- β-silicon carbide, carbon-site iron (FeC), q = +1, S = 1/2, Fe displaced into an interstitial-vacancy-like configuration: HSE06 (partly with r²SCAN force constants) + T-matrix (remark: not checked against measurements; the defect's scattering is probably a little low; a weak resonance can come from the cell's size; leaves out scattering by the defect's spin or reorientation; from a small supercell, whose images affect the defect strongly) phonon frequency at the scattering resonance 3.8 THz
- C (Fd-3m), F on C's site, charge +2, 1 unpaired electron: PBEsol (partly with r²SCAN force constants) + T-matrix (remark: not checked against measurements; leaves out scattering by the defect's spin or reorientation; from a small supercell, whose images affect the defect strongly; rough, as a distortion around the defect is nearly unstable; rough, as it relaxed to another structure than r2SCAN's; that move may be an artifact of one k-point) phonon frequency at the scattering resonance 4.7 THz
- cubic magnesium oxide (Fm-3m, #225), magnesium-site niobium (NbMg), in the q = +3 charge state: r²SCAN + T-matrix (remark: not checked against measurements; the defect's scattering is probably a little low; a weak resonance can come from the cell's size) phonon frequency at the scattering resonance 4.8 THz
- ZB gallium arsenide, V_Ga, in the q = -3 charge state: PBEsol (partly with r²SCAN force constants) + T-matrix (remark: not checked against measurements; the defect's scattering is probably a little low; a weak resonance can come from the cell's size; the change in the bonds probably reaches beyond the atoms calculated; from a small supercell, whose images affect the defect strongly; a lower structure may have been missed; this charge state may not be the stable one) phonon frequency at the scattering resonance 3.3 THz
- zinc-blende aluminum phosphide, phosphorus-site antimony (SbP), zero net charge: PBEsol (partly with r²SCAN force constants) + T-matrix (remark: not checked against measurements) phonon frequency at the scattering resonance 2.2 THz
- diamond cubic silicon, copper interstitial (Cu(i)), in the q = +1 charge state: HSE06 (partly with r²SCAN force constants) + T-matrix (remark: not checked against measurements) phonon frequency at the scattering resonance 2.1 THz
- zinc-blende aluminum antimonide, oxygen interstitial (O(i)), in the q = -2 charge state: PBEsol (partly with r²SCAN force constants) + T-matrix (remark: not checked against measurements; the defect's scattering is probably a little low; a weak resonance can come from the cell's size) phonon frequency at the scattering resonance 2.8 THz
- wurtzite GaN (P63mc), B on Ga's site, neutral: HSE06 (partly with r²SCAN force constants) + T-matrix (remark: not checked against measurements; from a small supercell, whose images affect the defect strongly) phonon frequency at the scattering resonance 7.7 THz
- w-aluminum nitride, aluminum-site zirconium (ZrAl), in the q = +1 charge state: r²SCAN + T-matrix (remark: not checked against measurements; the defect's scattering is probably a little low; a weak resonance can come from the cell's size) phonon frequency at the scattering resonance 4.1 THz
- β-silicon nitride, silicon-site vanadium, q = -1, 2 unpaired spins: HSE06 (partly with r²SCAN force constants) + T-matrix (remark: not checked against measurements; the defect's scattering is probably a little low; a weak resonance can come from the cell's size; leaves out scattering by the defect's spin or reorientation; this method makes the pure crystal's conductivity far too high) phonon frequency at the scattering resonance 4.8 THz
- zinc-blende GeSi, germanium-site copper (CuGe), ordered cell, defect charge -1: HSE06 (partly with r²SCAN force constants) + T-matrix (remark: not checked against measurements; rough, as its electronic state depends on the k-points; the real, disordered material conducts heat much less well; the force constants are rough) phonon frequency at the scattering resonance 1.6 THz
- cubic boron arsenide (F-43m, #216), boron-site yttrium (YB), neutral charge state, relaxed off-site Y, interstitial-vacancy-like configuration: HSE06 (partly with r²SCAN force constants) + T-matrix (remark: not checked against measurements; from a small supercell, whose images affect the defect strongly) phonon frequency at the scattering resonance 2.6 THz
- corundum (alumina), aluminum-site phosphorus (PAl), charge state -2, P relaxed off-center: HSE06 (partly with r²SCAN force constants) + T-matrix (remark: not checked against measurements; the defect's scattering is probably a little low; a weak resonance can come from the cell's size) phonon frequency at the scattering resonance 3.3 THz
- α-gallium oxide (R-3c, #167), gallium-site germanium (GeGa), in the q = +1 charge state: r²SCAN + T-matrix (remark: not checked against measurements; the defect's scattering is probably a little low; a weak resonance can come from the cell's size) phonon frequency at the scattering resonance 3.6 THz
- w-indium nitride, nitrogen-site oxygen (ON), in the q = +1 charge state: r²SCAN + T-matrix (remark: not checked against measurements; the defect's scattering is probably a little low; a weak resonance can come from the cell's size) phonon frequency at the scattering resonance 5.5 THz
- rhombohedral indium gallium zinc oxide (R3m, #160), zinc-site chromium (CrZn), ordered approximant, q = +2 defect with 2 unpaired e⁻: HSE06 (partly with r²SCAN force constants) + T-matrix (remark: not checked against measurements; the defect's scattering is probably a little low; a weak resonance can come from the cell's size; leaves out scattering by the defect's spin or reorientation; the real, disordered material conducts heat much less well) phonon frequency at the scattering resonance 2.3 THz